At the HSE06 hybrid DFT level, Lu1 Nb1 Si1 (P4/nmm) (constrained to the YNbSi lattice) shows a computed band gap of 0.0 eV. At the GFN1-xTB (tight binding) level, Ag1 Br1 Cl1 (P2₁/m) (remark: doubtful: it relaxed to a cell whose proportions differ from the given one's by over 8%) shows a computed band gap of 0.0 eV.